Crystal & Symmetry & System & Theory & Remark & Result & experiment \\
\hline
P4$_{2}$/mnm MnO$_{2}$ (100) deposited on I4/mmm Ba$_{2}$PbO$_{4}$ (001) & - & - & r2SCAN+rVV10 with HSE06 band edges & - & valence offset (film less substrate) -0.460 eV; conduction offset (film less substrate) -1.10 eV & - \\
amorphous Al$_{2}$O$_{3}$ with an AlPb metal gate & - & - & r2SCAN with HSE06 band edges & a learned potential made the glass; doubtful & hole barrier 4.63 eV & - \\
Pm-3m BaSnO$_{3}$ (110) covered by I-42d AgGaSe$_{2}$ (101) & - & - & r2SCAN+rVV10 & - & work of separation 0.631 J/m²; shortest distance across 1.88 Å; interface dipole 0.947 eV & - \\
X1-La$_{2}$SiO$_{5}$ & - & - & HSE06 & - & calculated band gap 6.2 eV & optical gap = 4.94 eV (undoped, indirect Tauc plot, diffuse reflectance) \\
R-3m BaSiF$_{6}$ (11-20) covered by P6$_{3}$/mmc Zr$_{2}$InN (0001) & - & - & r2SCAN+rVV10 & - & shortest distance across 2.30 Å; interface dipole 1.56 eV & - \\
F-43m HfPdSn (110) covered by P6$_{3}$/mmc NbSe$_{2}$ (0001) & - & - & r2SCAN+rVV10 & - & shortest distance across 2.48 Å; interface dipole 1.56 eV & - \\
P63/mmc MnSb(10-11) on P63/mmc Co(10-10) & - & - & r2SCAN+rVV10 & - & work of separation 2.85 J/m²; shortest distance across 2.31 Å; contact potential -1.21 eV & - \\
YNi$_{4}$Si (131) & Cmmm, orthorhombic & NM calculation & r2SCAN & - & surface energy 2.0 J/m² & - \\
YAlTe$_{3}$ & Pnma, orthorhombic & - & r2SCAN & - & bulk modulus 25 GPa & - \\
ZrNI/Sb$_{2}$Te$_{3}$ vdW heterojunction & - & - & r2SCAN+rVV10 with HSE06 band edges & this method failed a lab check: barrier for holes & hole barrier from the lower sheet into the upper 0.237 eV & - \\
Fdd2 Y3Ge5(010) on R-3 SbI3(01-12) & - & - & r2SCAN+rVV10 & - & shortest distance across 2.55 Å; interface dipole -1.23 eV & - \\
Pb (111) on top of Mg-terminated KMgF$_{3}$ (001) & - & - & r2SCAN+rVV10 & this method failed a lab check: a work of adhesion's change between two substrates & work of separation 0.320 J/m²; work of adhesion (at most twice the metal's surface energy) 0.323 J/m²; contact angle 108 degrees & - \\